DFT results

B₃NbTi(131) surface [No. 63]
functional: r2SCAN
vacuum work function: 4.32 eV

Cu₂HgSe₃SnTe [No. 8]
functional: the study of doping limits (r2SCAN+rVV10, against HSE06's band edges)
n-type Fermi-level pinning position below the conduction band edge: -0.24 eV
p-type doping limit above the VBM: -0.10 eV

Ge₂₄NiSc₄V₂₃ [No. 5]
functional: r2SCAN
cell volume per atom: 15.0 Å3/atom

Cu₂HgS₂SnTe₂ [No. 5]
functional: r2SCAN+rVV10
bulk modulus K: 61 GPa

FeNi₁₄Ti [No. 123]
functional: r2SCAN
maximum local magnetic moment: 3.22 μB
saturation magnetization: 0.76 T
magnitude of the spin polarization at the Fermi level: 73 %
energy by which FM order is favored over the best competing order: 34 meV per magnetic atom

BaPd₃Zn₂ [No. 191]
functional: r2SCAN
cell volume per atom: 18.9 Å3/atom

Fe₃Pd₄(111) surface [No. 12]
functional: r2SCAN
surface energy σ: 1.79 J m-2

Al₄Ge₂PdTb₂(001) surface [No. 139]
functional: r2SCAN
surface energy σ: 1.15 J m-2

La₅Sb₃ [No. 193]
functional: r2SCAN+rVV10
remark: another defect is cheaper
ΔE for the lowest-energy site swap of two unlike atoms: 3.51 eV

NiSr₃Zn₂(101) surface [No. 62], slab: large
functional: BEEF-vdW, on RPBE's structures
energy of adsorption E_ad of hydrogen at the BEEF-vdW level: -0.42 eV
energy of adsorption E_ad of sulfur at the BEEF-vdW level: -3.20 eV
E_ads(H) − E_ads(S) (BEEF-vdW): 2.77 eV

ZrTi2 [P6/mmm], (11-20) surface
functional: r2SCAN
vacuum work function: 4.12 eV

CCo₂Si₂Y₂(001) surface [No. 12]
functional: RPBE
E_ads(Cl) from RPBE: -2.28 eV